DFT results

Q: What does DFT-r2SCAN give for a Zn atom (bonded to 4 O; 3.39 Å from the defect) at an O vacancy holding one H (charge -1; as H on metal; the missing O was bonded to 1 Ga and 2 Zn; nearest metals Zn at 1.4 Å, Ga at 1.6 Å, Zn at 2.3 Å, Zn at 3.2 Å and Zn at 3.3 Å) in amorphous Ga-Zn mixed oxide with a molar Ga-to-Zn ratio of 1:2 (remark: not checked against measurements; a learned potential made the glass; metals trap two of the electrons, and in HSE06 such forms are almost never as stable as charge +1; without the cell's charged background, about 0.2 eV higher per unit of positive charge; with the core hole its sign may differ)?
A: The initial-state Zn 1s binding-energy shift (relative to its element's mean in the defect-free film) is 0.49 eV and the initial-state Zn 1s binding-energy shift (relative to the same atom without the defect) is 0.03 eV.

Q: What does DFT-r2SCAN give for a Zn atom (bonded to 4 O; 3.78 Å from the defect) at an O vacancy holding one H (charge +1; as H on metal; the missing O was bonded to 3 Ga; nearest metals Ga at 1.6 Å, Ga at 2.7 Å, Ga at 3.2 Å, Ga at 3.4 Å and Zn at 3.4 Å) in amorphous Ga-Zn mixed oxide with a molar Ga-to-Zn ratio of 2:1 (remark: not checked against measurements; a learned potential made the glass; without the cell's charged background, about 0.2 eV higher per unit of positive charge; with the core hole its sign may differ)?
A: The initial-state Zn 1s binding-energy shift (relative to its element's mean in the defect-free film) is -0.30 eV and the initial-state Zn 1s binding-energy shift (relative to the same atom without the defect) is -0.03 eV.

Task: estimate the DFT-r2SCAN result for a Zn atom (bonded to 4 O; 3.64 Å from the defect) at interstitial H (charge -1; as a hydroxyl; nearest metals Zn at 2.4 Å, Zn at 2.4 Å, Zn at 2.6 Å, Zn at 2.8 Å and In at 2.9 Å) in amorphous In-Zn mixed oxide with a molar In-to-Zn ratio of 1:5 (remark: not checked against measurements; a learned potential made the glass; it may ionize in a larger cell; metals trap two of the electrons, and in HSE06 such forms are almost never as stable as charge +1; without the cell's charged background, about 0.2 eV higher per unit of positive charge; with the core hole its sign may differ).
Answer: initial-state Zn 1s binding-energy shift (relative to its element's mean in the defect-free film) -0.32 eV and initial-state Zn 1s binding-energy shift (relative to the same atom without the defect) -0.02 eV

Task: estimate the DFT-r2SCAN result for a Zn atom (bonded to 4 O; 2.91 Å from the defect) at an O vacancy holding one H (charge +1; as H on metal; the missing O was bonded to 2 In and 2 Zn; nearest metals Zn at 2.0 Å, In at 2.3 Å, In at 2.3 Å, Zn at 3.0 Å and Zn at 3.1 Å) in a-In–Ga–Zn–O with cation ratio In:Ga:Zn = 2:1:3 (remark: not checked against measurements; a learned potential made the glass; without the cell's charged background, about 0.2 eV higher per unit of positive charge; with the core hole its sign may differ).
Answer: initial-state Zn 1s binding-energy shift (relative to its element's mean in the defect-free film) 0.32 eV and initial-state Zn 1s binding-energy shift (relative to the same atom without the defect) 0.10 eV

Task: estimate the DFT-r2SCAN result for a Zn atom (bonded to 5 O; 3.14 Å from the defect) at an O vacancy holding one H (charge +1; as H on metal; the missing O was bonded to 4 Zn; nearest metals Zn at 1.9 Å, Zn at 2.0 Å, Zn at 2.0 Å, Zn at 2.4 Å and Zn at 3.1 Å) in amorphous Ga-Zn oxide (Ga:Zn = 1:5) (remark: not checked against measurements; a learned potential made the glass; without the cell's charged background, about 0.2 eV higher per unit of positive charge; with the core hole its sign may differ).
Answer: initial-state Zn 1s binding-energy shift (relative to its element's mean in the defect-free film) -0.18 eV and initial-state Zn 1s binding-energy shift (relative to the same atom without the defect) 0.02 eV

Q: What does DFT-r2SCAN give for a Zn atom (bonded to 3 O; to 4 O without the defect; 1.62 Å from the defect) at an O vacancy (charge 0; the missing O was bonded to 1 In and 2 Zn; nearest metals Zn at 1.6 Å, Zn at 1.6 Å, In at 1.9 Å, Zn at 3.3 Å and Zn at 3.4 Å) in amorphous In-Zn oxide (In:Zn = 1:2) (remark: not checked against measurements; a learned potential made the glass; with the core hole its sign may differ)?
A: The initial-state Zn 1s binding-energy shift (relative to its element's mean in the defect-free film) is 1.17 eV and the initial-state Zn 1s binding-energy shift (relative to the same atom without the defect) is 1.00 eV.

Q: What does DFT-r2SCAN give for a Zn atom (bonded to 4 O; 3.37 Å from the defect) at an O vacancy (charge +2; the missing O was bonded to 2 Ga and 2 Zn; nearest metals Ga at 1.8 Å, Ga at 2.0 Å, Zn at 2.1 Å, Zn at 2.6 Å and Zn at 3.4 Å) in amorphous Ga-Zn oxide (Ga:Zn = 1:1) (remark: not checked against measurements; a learned potential made the glass; without the cell's charged background, about 0.2 eV higher per unit of positive charge; with the core hole its sign may differ)?
A: The initial-state Zn 1s binding-energy shift (relative to its element's mean in the defect-free film) is 0.21 eV and the initial-state Zn 1s binding-energy shift (relative to the same atom without the defect) is 0.12 eV.

Q: What does DFT-r2SCAN give for a Zn atom (bonded to 4 O; 3.88 Å from the defect) at interstitial H (charge -1; as H on metal; nearest metals In at 1.9 Å, In at 2.0 Å, In at 2.2 Å, In at 3.0 Å and Zn at 3.3 Å) in amorphous In-Zn mixed oxide with a molar In-to-Zn ratio of 2:1 (remark: not checked against measurements; a learned potential made the glass; usually not the lowest form at this charge; includes a lasting rearrangement of the glass; without the cell's charged background, about 0.2 eV higher per unit of positive charge; with the core hole its sign may differ)?
A: The initial-state Zn 1s binding-energy shift (relative to its element's mean in the defect-free film) is 0.29 eV and the initial-state Zn 1s binding-energy shift (relative to the same atom without the defect) is 0.01 eV.